Relaxed structures from a DFT study of these cases:
- an N vacancy with added 2 H near the interface of SiO2 on the polar faces of Al0.25Ga0.75N
- an N vacancy near the interface of SiO2 on the polar faces of Al0.25Ga0.75N

They can include metastable forms and reference structures, such as a clean host or a free molecule. Learned potentials proposed many of the starting structures, and made any amorphous part.

A periodic cell (Al20Ga59H8N74O73Si33, net moment 1 μB), relaxed in r2SCAN:
267
Lattice="11.4786 0 0 -0.4415 11.4701 0 0.8757 -0.6175 24.9292" pbc="T T T"
N 2.277 8.832 0.418
N 8.469 7.175 0.49
N 4.597 11.051 0.549
N 9.378 4.154 0.649
N 6.219 4.891 0.712
N 3.273 5.712 0.686
N 0.136 6.439 0.668
N 5.402 7.924 0.651
N 1.851 0.407 0.835
N 7.198 1.901 0.83
N 1.01 3.389 0.813
N 10.733 9.553 0.81
N 7.758 10.316 0.81
N 10.353 1.131 0.897
N 4.104 2.694 0.919
Ga 8.005 5.397 1.231
Ga 1.896 7.022 1.235
Ga 10.271 7.703 1.207
Ga 4.071 9.288 1.182
Ga 6.766 0.081 1.308
Ga 3.718 0.843 1.269
Ga 11.131 4.692 1.304
Al 4.995 6.168 1.348
Ga 7.189 8.509 1.284
Al 1.028 10.058 1.252
Al 0.572 1.653 1.428
Ga 8.987 2.388 1.364
Ga 2.76 3.972 1.397
Al 9.464 10.849 1.391
Ga 5.881 3.167 1.462
N 3.697 0.85 3.243
N 11.145 4.684 3.249
N 8.001 5.439 3.214
N 1.947 7.003 3.226
N 10.247 7.71 3.182
N 7.124 8.474 3.224
N 4.078 9.217 3.182
N 1.077 9.975 3.168
N 6.745 0.087 3.258
N 0.605 1.643 3.291
N 8.946 2.406 3.305
N 2.78 3.993 3.329
N 4.975 6.212 3.25
N 9.421 10.788 3.262
N 5.872 3.206 3.372
Ga 1.926 0.322 3.845
Ga 0.139 6.473 3.843
Al 5.388 7.98 3.838
Al 2.357 8.75 3.85
Ga 10.754 9.492 3.819
Ga 10.295 1.122 3.875
Ga 7.177 1.881 3.916
Ga 4.09 2.647 3.915
Ga 1.008 3.436 3.92
Ga 9.366 4.208 3.887
Al 6.284 4.969 3.897
Al 3.233 5.737 3.889
Ga 8.482 7.212 3.854
Ga 7.634 10.265 3.854
Ga 4.541 11.014 3.869
N 1.911 0.327 5.794
N 10.283 1.112 5.805
N 7.154 1.855 5.846
N 9.414 4.219 5.832
N 6.281 4.963 5.795
N 3.198 5.736 5.797
N 0.159 6.441 5.817
N 8.48 7.228 5.804
N 5.368 8.017 5.752
N 2.379 8.725 5.779
N 10.739 9.495 5.765
N 7.591 10.29 5.801
N 4.568 11 5.83
N 4.075 2.636 5.854
N 0.972 3.446 5.853
Al 6.744 0.088 6.381
Ga 0.581 1.621 6.412
Ga 8.947 2.404 6.396
Al 11.152 4.691 6.427
Al 1.898 6.969 6.399
Ga 10.261 7.718 6.403
Ga 7.135 8.491 6.441
Al 4.11 9.261 6.43
Ga 1.023 10.009 6.402
Ga 9.392 10.777 6.364
Ga 3.682 0.827 6.454
Ga 5.843 3.18 6.477
Ga 2.759 3.937 6.467
Ga 8.037 5.448 6.487
Ga 4.97 6.237 6.49
N 6.79 0.124 8.238
N 0.605 1.577 8.347
N 8.953 2.405 8.311
N 11.148 4.661 8.315
N 1.896 6.947 8.305
N 10.212 7.726 8.347
N 9.393 10.767 8.296
N 3.654 0.85 8.41
N 5.796 3.213 8.443
N 2.792 3.881 8.422
N 7.978 5.42 8.443
N 7.08 8.458 8.408
N 4.141 9.255 8.358
N 1.01 10.054 8.369
N 5.009 6.236 8.49
Al 1.909 0.351 8.94
Ga 10.263 1.103 8.886
Ga 7.188 1.917 8.934
Ga 0.081 6.456 8.918
Ga 2.353 8.746 8.893
Ga 10.684 9.5 8.944
Ga 7.618 10.263 8.884
Al 4.075 2.606 9.028
Ga 0.991 3.376 9.013
Ga 9.376 4.168 8.998
Ga 3.228 5.668 9.047
Ga 4.615 11.077 9.046
Al 6.264 4.937 9.134
Ga 8.449 7.213 9.066
Al 5.361 8.007 9.125
N 1.811 0.337 10.823
N 10.208 1.114 10.793
N 11.553 6.472 10.841
N 2.237 8.672 10.849
N 7.596 10.257 10.817
N 7.212 1.877 10.872
N 4.03 2.542 10.899
N 9.37 4.094 10.919
N 10.639 9.523 10.936
N 0.936 3.283 10.963
N 3.137 5.696 11.043
N 8.438 7.213 11.015
Ga 6.558 0.032 11.104
N 6.25 4.907 11.112
N 5.251 8.061 11.103
Al 1.786 6.919 11.244
Ga 0.953 10.026 11.228
Ga 9.316 10.836 11.396
Al 0.456 1.508 11.468
Al 8.941 2.345 11.497
Ga 11.142 4.651 11.508
Ga 5.796 3.023 11.563
Ga 7.119 8.523 11.603
Ga 2.701 3.82 11.676
Ga 8.106 5.386 11.69
Ga 10.226 7.712 11.693
Ga 3.502 0.821 11.758
Ga 4.912 6.193 11.836
Al 3.791 9.149 11.825
O 6.795 -0.034 13.038
O 11.62 0.909 13.075
O 5.637 2.15 13.227
O 9.239 2.156 13.205
H 2.721 3.828 13.199
O 11.394 5.171 13.231
H 10.424 7.891 13.203
H 3.252 0.812 13.279
H 6.412 0.89 13.293
O 2.909 8.977 13.339
O 8.715 5.337 13.402
O 7.33 9.002 13.365
O 4.937 6.251 13.679
O 8.947 11.093 13.675
Si 10.244 1.105 13.896
Si 7.4 10.478 13.941
Si 10.115 5.272 14.202
Si 5.373 2.497 14.786
Si 3.157 9.192 14.932
O 4.208 10.424 14.989
O 3.842 2.882 15.077
O 6.461 3.664 15.051
O 10.234 4.012 15.213
Si 4.337 6.372 15.177
O 10.188 6.562 15.223
O 3.045 5.363 15.295
O 10.68 1.479 15.407
O 6.835 10.626 15.437
O 3.801 7.855 15.51
O 5.739 1.221 15.707
O 1.258 3.275 15.65
Si 2.769 3.849 15.812
O 1.846 9.491 15.844
Si 5.778 -0.375 15.919
Si 11.17 2.95 15.961
O 7.975 5.52 16.131
Si 7.324 4.037 16.348
O 5.37 6.185 16.439
Si 9.111 6.667 16.411
O 8.678 8.242 16.58
O 10.904 9.701 16.716
O 8.355 2.881 16.808
Si 0.96 9.408 17.199
O 3.129 3.83 17.372
Si 9.467 9.395 17.419
O 5.018 10.643 17.418
O 10.828 2.994 17.557
O 6.272 4.09 17.59
O 8.543 10.708 17.695
Si 5.806 5.609 17.903
O 9.682 6.261 17.875
O 1.05 7.968 17.98
Si 9.303 2.894 18.137
O 1.457 10.567 18.244
O 7.108 6.242 18.686
Si 3.21 4.628 18.76
O 1.918 5.585 18.913
O 4.519 5.59 18.867
O 9.882 8.9 18.909
Si 5.441 -0.377 18.975
O 9.117 1.539 18.98
Si 8.647 5.755 19.025
Si 8.524 0.043 19.055
O 4.489 0.928 19.131
O 8.857 4.142 19.087
O 6.945 0.097 19.276
Si 1.465 7.087 19.296
Si 1.7 -0.364 19.773
O 3.347 3.441 19.826
O 4.525 9.785 19.826
O 2.098 1.185 19.995
O 2.722 7.834 19.983
Si 3.572 1.873 20.098
Si 9.995 9.82 20.244
O 11.203 10.881 20.195
O 8.667 10.722 20.35
O 9.082 6.431 20.417
O 11.731 6.865 20.371
Si 3.331 9.137 20.719
O 2.174 10.265 20.804
Si 10.346 7.113 21.156
O 10.184 8.707 21.378
O 4.336 1.919 21.515
O 5.781 -0.248 22.062
O 3.668 8.688 22.251
Si 5.244 1.162 22.589
O 10.224 6.478 22.678
O 6.168 8.624 23.115
O 5.342 4.175 23.203
O 1.567 7.301 23.198
O 8.779 4.105 23.336
O 11.5 4.223 23.253
O 2.744 4.704 23.305
O 6.445 1.933 23.364
O 10.166 1.9 23.354
O 7.419 6.248 23.372
O 8.184 -0.568 23.537
O 1.536 0.874 23.455
O 4.687 6.598 23.5
O 8.736 8.325 23.531
Si 2.691 8.381 23.529
Ga 6 10.357 23.493
Ga 1.171 5.564 23.641
O 1.974 9.855 23.644
O 10.321 10.35 23.599
O 4.119 0.636 23.716
Ga 7.016 3.722 23.697
Si 8.972 6.744 23.684
Ga 11.27 0.593 23.846
Si 10.199 3.448 23.761
Si 4.195 5.07 23.811
Si 6.156 7.225 23.801
Si 2.697 -0.064 24.004
Si 8.847 9.853 23.97
H 8.031 1.258 24.733
H 1.915 2.762 24.717
H 11.559 9.022 24.717
H 5.072 2.129 24.836

A periodic cell (Al20Ga59H8N74O73Si33, charge -1), relaxed in r2SCAN:
267
Lattice="11.4786 0 0 -0.4415 11.4701 0 0.8757 -0.6175 24.9292" pbc="T T T"
N 2.313 8.803 0.429
N 8.499 7.134 0.49
N 4.634 11.03 0.557
N 9.42 4.119 0.655
N 6.255 4.855 0.719
N 3.309 5.678 0.687
N 0.171 6.41 0.672
N 5.429 7.9 0.662
N 1.893 0.389 0.841
N 7.244 1.871 0.84
N 1.048 3.358 0.821
N 10.761 9.524 0.821
N 7.796 10.303 0.836
N 10.392 1.099 0.904
N 4.147 2.657 0.92
Ga 8.046 5.361 1.241
Ga 1.933 6.992 1.241
Ga 10.308 7.674 1.22
Ga 4.106 9.268 1.196
Al 1.06 10.036 1.249
Ga 6.8 0.055 1.33
Ga 3.755 0.812 1.29
Ga 11.171 4.664 1.318
Al 5.033 6.134 1.347
Ga 7.232 8.486 1.288
Al 0.609 1.623 1.442
Ga 9.033 2.356 1.387
Ga 2.802 3.935 1.4
Al 9.504 10.822 1.42
Ga 5.923 3.13 1.471
N 8.062 5.405 3.218
N 5.029 6.171 3.241
N 1.993 6.969 3.217
N 10.304 7.683 3.192
N 7.189 8.446 3.227
N 4.128 9.185 3.191
N 1.12 9.949 3.164
N 6.795 0.053 3.276
N 3.746 0.815 3.258
N 0.65 1.606 3.302
N 9.003 2.366 3.327
N 2.83 3.954 3.33
N 11.196 4.65 3.26
N 9.475 10.76 3.288
N 5.931 3.163 3.379
Al 5.454 7.941 3.822
Al 2.393 8.718 3.841
Ga 1.97 0.286 3.862
Ga 10.352 1.085 3.925
Ga 7.237 1.839 3.944
Ga 4.145 2.613 3.925
Ga 1.055 3.395 3.935
Ga 9.421 4.17 3.913
Al 6.347 4.931 3.893
Al 3.282 5.706 3.88
Ga 0.189 6.44 3.862
Ga 8.545 7.181 3.87
Ga 10.809 9.465 3.852
Ga 7.691 10.239 3.886
Ga 4.595 10.982 3.891
N 5.461 7.964 5.715
N 2.413 8.685 5.749
N 1.969 0.293 5.804
N 6.369 4.92 5.778
N 3.255 5.709 5.775
N 0.219 6.405 5.829
N 8.568 7.202 5.814
N 10.81 9.476 5.797
N 7.663 10.274 5.833
N 10.356 1.071 5.855
N 7.229 1.799 5.871
N 4.146 2.604 5.86
N 1.025 3.398 5.862
N 9.481 4.173 5.854
N 4.628 10.954 5.853
Al 6.805 0.047 6.437
Ga 2.812 3.914 6.448
Al 1.959 6.94 6.408
Ga 7.22 8.469 6.445
Al 4.157 9.168 6.357
Ga 9.465 10.739 6.45
Ga 3.727 0.798 6.459
Ga 0.657 1.576 6.48
Ga 9.017 2.359 6.451
Ga 5.933 3.141 6.473
Al 11.22 4.654 6.452
Ga 8.117 5.423 6.499
Ga 5.041 6.183 6.452
Ga 10.345 7.703 6.452
Ga 1.096 9.983 6.458
N 4.196 9.078 8.222
N 6.793 0.071 8.327
N 11.23 4.626 8.334
N 1.968 6.915 8.307
N 3.732 0.817 8.422
N 0.711 1.522 8.418
N 9.021 2.349 8.364
N 5.91 3.179 8.413
N 2.849 3.862 8.375
N 8.085 5.411 8.447
N 5.099 6.151 8.417
N 10.334 7.735 8.392
N 7.197 8.451 8.392
N 1.124 10.042 8.418
N 9.47 10.73 8.384
Ga 4.6 10.899 8.816
Ga 2.423 8.702 8.949
Ga 10.359 1.07 8.973
Ga 7.246 1.873 9.026
Al 4.168 2.63 8.952
Ga 9.463 4.132 9.025
Ga 3.311 5.635 9.023
Ga 0.17 6.424 8.953
Al 5.499 7.9 9.014
Ga 7.67 10.259 8.998
Al 2.022 0.307 9.101
Ga 1.075 3.342 9.052
Al 6.37 4.904 9.107
Ga 8.568 7.217 9.082
Ga 10.829 9.507 9.092
H 4.543 10.321 10.33
N 4.143 2.751 10.771
N 10.354 1.105 10.873
N 9.493 4.107 10.937
N 0.209 6.473 10.874
N 5.511 7.885 10.929
N 2.431 8.658 10.926
N 7.599 10.35 10.913
N 2.107 0.346 11.016
N 7.327 1.978 10.953
N 1.031 3.273 10.994
N 3.247 5.693 11.002
N 8.597 7.26 11.016
N 6.392 4.931 11.062
N 10.85 9.582 11.066
Al 1.924 6.927 11.244
Al 4.177 9.053 11.449
Ga 4.088 0.957 11.53
Ga 11.256 4.655 11.543
Ga 9.409 10.823 11.47
Ga 6.623 0.269 11.592
Al 0.633 1.479 11.585
Al 9.081 2.365 11.563
Ga 5.882 3.129 11.572
Ga 8.222 5.425 11.645
Ga 7.253 8.55 11.637
Ga 2.803 3.844 11.655
Ga 10.378 7.752 11.732
Ga 5.036 6.153 11.759
Ga 1.218 10.055 11.759
H 4.513 9.871 12.722
O 5.168 2.258 13.098
O 11.711 0.893 13.186
H 2.777 3.81 13.179
H 10.54 7.837 13.249
O 7.027 0.11 13.316
O 9.365 2.136 13.254
O 11.412 5.155 13.281
O 8.718 5.334 13.379
O 7.477 8.979 13.404
O 1.774 9.754 13.479
O 4.974 6.144 13.598
O 9.055 11.043 13.906
Si 10.309 1.059 13.992
Si 7.441 10.454 14.053
Si 10.101 5.294 14.199
O 3.343 7.898 14.568
Si 5.248 2.459 14.698
Si 2.735 9.405 14.716
O 6.421 3.591 14.833
O 3.986 10.44 14.843
Si 4.127 6.519 14.925
O 3.77 2.897 15.205
O 10.136 4.061 15.243
O 2.956 5.403 15.208
O 10.13 6.605 15.199
O 10.676 1.519 15.505
O 6.665 10.407 15.499
O 5.644 1.169 15.585
O 1.157 3.358 15.681
Si 2.679 3.919 15.81
Si 5.172 11.03 15.775
O 7.776 5.7 15.939
Si 11.077 3.021 16.011
Si 7.144 4.196 16.132
O 1.936 9.453 16.12
O 5.026 6.67 16.324
Si 8.984 6.758 16.311
O 8.646 8.35 16.523
O 10.905 9.749 16.717
O 8.141 3.098 16.77
O 5.943 4.38 17.214
Si 0.904 9.413 17.328
O 4.745 10.643 17.291
O 2.928 3.983 17.388
Si 9.443 9.489 17.371
O 10.631 3.118 17.589
O 8.546 10.825 17.604
Si 5.565 5.884 17.673
O 9.474 6.29 17.788
Si 9.076 3.043 18.094
O 0.925 7.943 18.051
O 1.337 10.552 18.421
O 6.902 6.397 18.504
Si 5.289 -0.393 18.835
Si 3.124 4.713 18.785
O 4.367 5.762 18.752
Si 8.403 0.118 18.935
O 8.845 1.663 18.889
Si 8.405 5.869 18.934
O 9.83 9.028 18.887
O 6.822 0.004 19.096
O 4.402 0.951 19.076
O 8.581 4.255 19.074
O 1.813 5.595 19.127
Si 1.326 7.111 19.388
O 3.406 3.488 19.796
O 4.387 9.806 19.762
Si 1.625 -0.303 19.916
O 2.052 1.254 20.057
Si 3.554 1.909 20.082
O 2.54 7.915 20.083
Si 9.877 9.923 20.244
O 8.846 6.558 20.323
O 8.579 10.87 20.259
O 11.531 6.932 20.383
O 11.136 10.929 20.379
Si 3.252 9.198 20.752
O 2.151 10.374 20.946
Si 10.121 7.178 21.101
O 9.926 8.768 21.359
O 4.362 1.909 21.482
O 5.815 -0.27 22.046
O 3.676 8.709 22.256
Si 5.259 1.139 22.559
O 10.094 6.464 22.585
O 6.163 8.607 23.128
O 5.371 4.169 23.196
O 11.488 4.255 23.245
O 1.602 7.274 23.204
O 10.22 1.883 23.349
O 2.768 4.66 23.312
O 6.452 1.91 23.352
O 8.795 4.07 23.354
O 7.397 6.214 23.386
O 1.56 0.842 23.462
O 4.679 6.586 23.511
Si 2.724 8.355 23.542
Ga 6.025 10.347 23.491
O 7.773 10.876 23.545
Ga 1.206 5.541 23.647
O 8.708 8.293 23.606
O 10.346 10.311 23.61
O 4.139 0.606 23.69
Ga 7.033 3.689 23.703
Si 8.947 6.708 23.696
O 1.984 9.818 23.695
Si 10.225 3.429 23.767
Si 4.217 5.044 23.816
Si 6.153 7.21 23.815
Ga 11.296 0.556 23.855
Si 2.725 -0.092 24.008
Si 8.871 9.828 23.996
H 8.086 1.223 24.744
H 1.952 2.726 24.725
H 11.579 8.999 24.73
H 5.12 2.078 24.836

A periodic cell (Al20Ga59H8N74O73Si33, net moment 1 μB), relaxed in r2SCAN:
267
Lattice="11.4786 0 0 -0.4415 11.4701 0 0.8757 -0.6175 24.9292" pbc="T T T"
N 2.334 8.813 0.448
N 8.515 7.148 0.503
N 4.654 11.045 0.574
N 9.439 4.135 0.672
N 6.269 4.873 0.737
N 3.326 5.694 0.713
N 0.193 6.423 0.695
N 5.443 7.916 0.682
N 1.069 3.374 0.836
N 10.786 9.536 0.837
N 1.916 0.401 0.859
N 10.413 1.111 0.916
N 7.261 1.887 0.854
N 4.165 2.672 0.934
N 7.816 10.315 0.854
Ga 8.062 5.375 1.25
Ga 10.326 7.687 1.228
Ga 4.125 9.284 1.212
Ga 6.82 0.07 1.339
Ga 3.778 0.827 1.3
Ga 11.191 4.678 1.329
Ga 1.954 7.009 1.262
Ga 7.246 8.499 1.3
Al 1.086 10.047 1.262
Al 0.632 1.638 1.448
Ga 9.053 2.371 1.389
Ga 2.822 3.951 1.417
Al 5.051 6.153 1.369
Al 9.527 10.835 1.425
Ga 5.94 3.149 1.482
N 8.08 5.423 3.234
N 2.021 6.992 3.249
N 10.326 7.698 3.206
N 7.206 8.46 3.247
N 4.154 9.208 3.215
N 1.152 9.962 3.184
N 6.821 0.071 3.292
N 3.772 0.833 3.276
N 0.677 1.626 3.312
N 9.026 2.387 3.333
N 11.222 4.67 3.275
N 5.05 6.197 3.271
N 9.504 10.774 3.297
N 5.949 3.186 3.394
N 2.855 3.976 3.351
Ga 1.996 0.303 3.866
Ga 10.377 1.105 3.914
Ga 7.259 1.863 3.939
Ga 4.165 2.632 3.935
Ga 1.081 3.416 3.941
Ga 9.445 4.192 3.912
Al 6.365 4.953 3.906
Al 3.307 5.726 3.904
Ga 0.217 6.46 3.871
Ga 8.567 7.197 3.876
Al 5.471 7.966 3.853
Al 2.43 8.74 3.871
Ga 10.84 9.478 3.851
Ga 7.719 10.252 3.882
Ga 4.62 11 3.904
N 1.997 0.31 5.814
N 10.382 1.095 5.849
N 6.382 4.946 5.801
N 3.284 5.731 5.81
N 0.257 6.43 5.847
N 8.591 7.218 5.827
N 5.474 8 5.766
N 2.469 8.715 5.799
N 10.851 9.485 5.801
N 7.701 10.282 5.834
N 7.253 1.834 5.871
N 4.164 2.624 5.878
N 1.054 3.424 5.873
N 9.509 4.202 5.858
N 4.664 10.985 5.879
Al 6.856 0.073 6.411
Ga 9.045 2.388 6.425
Al 1.993 6.97 6.432
Ga 10.372 7.716 6.447
Al 4.2 9.225 6.433
Ga 9.508 10.756 6.418
Ga 3.751 0.816 6.465
Ga 0.683 1.601 6.462
Ga 5.946 3.163 6.474
Ga 2.836 3.934 6.466
Al 11.249 4.68 6.453
Ga 8.137 5.439 6.5
Ga 5.066 6.214 6.483
Ga 7.246 8.481 6.454
Ga 1.131 10.001 6.464
N 6.899 0.099 8.291
N 9.048 2.384 8.342
N 11.258 4.654 8.341
N 2.014 6.962 8.343
N 3.745 0.831 8.438
N 0.729 1.551 8.402
N 5.91 3.191 8.434
N 2.872 3.882 8.407
N 10.356 7.737 8.392
N 7.221 8.454 8.413
N 4.262 9.206 8.364
N 1.161 10.056 8.43
N 9.536 10.742 8.355
N 8.092 5.415 8.454
N 5.121 6.204 8.468
Ga 10.378 1.094 8.92
Ga 7.757 10.246 8.935
Ga 4.705 11.033 8.859
Ga 7.282 1.902 8.969
Al 4.167 2.621 8.968
Ga 9.487 4.156 9.009
Ga 3.334 5.658 9.037
Ga 0.206 6.447 8.958
Ga 2.472 8.75 9.003
Al 2.013 0.329 9.09
Ga 1.086 3.359 9.052
Al 6.376 4.915 9.119
Ga 8.593 7.21 9.078
Al 5.522 7.955 9.094
Ga 10.873 9.498 9.059
H 5.084 11.02 10.53
N 10.313 1.125 10.818
N 4.109 2.622 10.804
N 7.304 1.912 10.923
N 9.488 4.097 10.924
N 0.242 6.478 10.884
N 7.805 10.243 10.869
N 1.954 0.357 11.005
N 1.014 3.275 11.005
N 3.261 5.68 11.022
N 8.616 7.207 11.012
N 5.5 7.964 11.033
N 2.489 8.686 10.98
N 10.903 9.529 11.038
N 6.365 4.876 11.081
Al 1.957 6.941 11.259
Ga 7.021 0.122 11.442
Ga 9.559 10.811 11.404
Al 9.064 2.37 11.532
Ga 11.25 4.667 11.539
Al 0.537 1.493 11.575
Ga 5.844 3.041 11.587
Ga 8.206 5.388 11.642
Ga 3.719 0.977 11.735
Ga 2.784 3.846 11.653
Ga 10.394 7.72 11.737
Ga 7.316 8.49 11.661
Al 4.166 9.098 11.736
Ga 5.042 6.143 11.792
Ga 1.199 10.036 11.754
H 3.861 10.972 12.224
O 11.548 0.791 13.13
O 5.131 2.121 13.086
O 6.78 -0.193 13.162
O 9.242 2.083 13.226
H 2.804 3.749 13.175
O 11.378 5.153 13.278
H 10.515 7.845 13.254
O 8.681 5.29 13.373
O 7.476 8.866 13.436
O 1.711 9.729 13.485
O 4.961 6.094 13.623
Si 10.176 1.014 13.995
Si 7.339 10.351 14.044
O 8.88 11.041 13.967
Si 10.064 5.27 14.196
O 3.282 7.839 14.489
Si 5.194 2.395 14.687
Si 2.666 9.341 14.717
O 6.367 3.527 14.796
O 3.943 10.348 14.787
Si 4.079 6.473 14.926
O 3.714 2.846 15.171
O 10.1 4.022 15.214
O 2.913 5.353 15.197
O 10.081 6.578 15.19
O 10.615 1.492 15.476
O 6.571 10.36 15.479
O 5.58 1.101 15.565
O 1.113 3.306 15.665
Si 2.633 3.869 15.807
Si 5.079 10.967 15.768
O 7.714 5.676 15.898
Si 11.029 2.985 15.999
Si 7.085 4.171 16.092
O 1.905 9.377 16.128
O 4.952 6.665 16.328
Si 8.922 6.731 16.291
O 8.593 8.325 16.497
O 8.086 3.083 16.737
O 10.874 9.698 16.694
O 5.871 4.36 17.157
Si 0.861 9.367 17.335
Si 9.404 9.456 17.344
O 4.623 10.592 17.271
O 2.891 3.927 17.379
O 10.574 3.083 17.569
O 8.517 10.8 17.559
Si 5.507 5.853 17.664
O 9.411 6.254 17.763
Si 9.014 3.014 18.07
O 0.887 7.905 18.061
O 1.296 10.523 18.407
O 6.849 6.356 18.487
O 4.316 5.711 18.743
Si 5.226 -0.436 18.817
O 8.773 1.63 18.849
Si 3.073 4.663 18.781
Si 8.352 0.079 18.889
Si 8.355 5.835 18.923
O 9.782 8.997 18.861
O 6.771 -0.061 19.014
O 4.365 0.92 19.071
O 8.524 4.221 19.055
O 1.759 5.546 19.108
Si 1.293 7.066 19.392
O 3.35 3.444 19.794
O 4.337 9.775 19.759
Si 1.579 -0.35 19.913
O 2.028 1.198 20.081
Si 3.523 1.869 20.092
O 2.526 7.845 20.081
Si 9.822 9.897 20.218
O 8.521 10.84 20.219
O 8.812 6.522 20.307
O 11.08 10.904 20.35
O 11.498 6.907 20.386
Si 3.212 9.146 20.747
O 2.08 10.293 20.936
Si 10.08 7.155 21.091
O 9.87 8.746 21.337
O 4.355 1.891 21.478
O 5.83 -0.263 22.049
O 3.668 8.686 22.248
Si 5.27 1.145 22.56
O 10.068 6.458 22.579
O 6.16 8.62 23.147
O 5.378 4.178 23.217
O 1.598 7.288 23.234
O 6.462 1.922 23.349
O 11.497 4.275 23.261
O 2.778 4.668 23.34
O 10.239 1.894 23.37
O 8.805 4.078 23.377
O 7.398 6.223 23.407
O 1.581 0.849 23.479
O 4.684 6.598 23.535
Ga 6.042 10.363 23.498
O 8.232 -0.583 23.562
O 8.714 8.302 23.625
Si 2.737 8.357 23.555
O 10.363 10.315 23.622
O 4.162 0.616 23.705
Ga 7.043 3.699 23.713
Ga 1.22 5.552 23.666
Si 8.948 6.716 23.709
O 2.017 9.827 23.712
Si 10.24 3.442 23.782
Si 4.227 5.055 23.84
Si 6.158 7.223 23.834
Ga 11.315 0.563 23.862
Si 2.749 -0.082 24.025
Si 8.887 9.837 24.01
H 1.977 2.747 24.74
H 11.608 9.009 24.745
H 8.101 1.238 24.757
H 5.134 2.094 24.849
